Calculated properties

Within r2SCAN + SOC, monoclinic VMo2S4 (C2/m) is found to have an orbital moments (spins along [0.35 −0.89 1], V) of -0.021 μB, an orbital moments (spins along [0.35 −0.89 1], Mo) of -0.005 μB, an orbital moments (spins along [−0.40 1 0.84], V) of -0.014 μB and an orbital moments (spins along [−0.40 1 0.84], Mo) of -0.013 μB.